ωB97M-V//ωB97X-D3(BJ) run on reaction SiF(g) → Si(g) + F(g) (remark: not checked against measurements) finished: bond dissociation energy at 0 K = 6.13 eV
RPBE run on Cl substituting for Si at the coincidence interface of C54 TiSi2(001) with Si-terminated 3C-SiC(111), one solute atom in 0.59 nm², cells matched 3:7 at the surfaces, in-plane twist 10.7°, SiC strains 1.6% and 1%, abc setting ordered shortest to longest (remark: the same calculation in r2SCAN missed its lab check; an idealized interface, with no sites tried inside the SiC; includes a transfer of charge that parted faces wouldn't have) finished: Rice-Wang change in the work of separation per solute atom (negative if embrittling) (solute on the SiC fracture surface) = -2.23 eV
HSE06-D3(BJ)//r2SCAN+rVV10 run on hydrogen-covered silicon (001)-2×1 surface containing nonrebonded SB steps, reaction H* + H* → H2(g) (recombinative desorption) at two neighbouring atoms of a step's edge (Si-H and Ge-H), in-plane supercell area 4.73 nm² (remark: not checked against measurements; a state with two lone dangling bonds may have a lower, spin-polarized form) finished: reaction energy (to the adsorbed products, before desorption) = 2.16 eV
HSE06 on r2SCAN+rVV10 geometries run on WSSe/MoSe2 heterobilayer with AbA CbC stacking (top layer Se-W-S from the bottom up), anion positions in capital letters, lowest plane first, strained to remove the lattice mismatch (remark: not checked against measurements) finished: valence band maximum relative to the vacuum above (at Γ) = -6.090 eV, share of the valence band maximum on layer 1 from the bottom = 14 %, share of the valence band maximum on layer 2 from the bottom = 86 %, conduction band minimum relative to the vacuum above (at 0.55 of the way from Γ to K) = -4.332 eV, share of the conduction band minimum on layer 1 from the bottom = 87 %, share of the conduction band minimum on layer 2 from the bottom = 13 %